{"compound": "an O vacancy near the interface of amorphous Al2O3 on amorphous InGaZnO4", "system": "1.5 Å into the amorphous InGaZnO4 from interface 1, at a site bonded to 1 Ga + 2 In", "method": "TASK", "remark": "one site in one model; a metastable level in HSE06; the glass itself may hold the carrier; a nearby site is lower; a lower state of another sort isn't counted; the carrier is trapped on other atoms nearby; a lower structure may be missing; the same calculation in HSE06 missed its lab check", "trap energy ET − EV for the +2/+1 transition, with respect to the a-InGaZnO4 valence band [eV]": 1.92}
{"compound": "near-interfacial (V_O + NH) defect in a-SiO2/a-InGaZnO4 heterostructure model 2", "system": "within non-crystalline InGaZnO4, 0.5 Å from interface no. 2", "method": "r2SCAN", "remark": "one site in one model; a metastable level in HSE06; the glass itself may hold the carrier; the passivant doesn't stay bonded at the defect; the same calculation in HSE06 missed its lab check", "trap energy ET − EV for the +1/0 transition, with respect to the a-InGaZnO4 valence band [eV]": 0.16}
{"compound": "near-interfacial V_O defect containing 2 added H atoms, a-HfO2 on a-InGaZnO4", "system": "within non-crystalline InGaZnO4, 2.4 Å from interface no. 1", "method": "HSE06", "remark": "one site in one model; one charge is only metastable; the glass itself may hold the carrier; the passivant doesn't stay bonded at the defect; includes a wider rearrangement of the stack; this method missed its lab check", "trap energy ET − EV for the +4/+2 transition, with respect to the a-InGaZnO4 valence band [eV]": 3.10}